Simulation summary

[dielectric-dependent PBE0] a-Al₂Ba₂O₅/GaN stack (remark: a learned potential made the glass): theoretical insulator gap = 5.55 eV